Simulation summary

ordered CaGe0.5Si0.5N2 (space group I-4, no. 82) / BLYP / average electron effective mass 0.37 m_e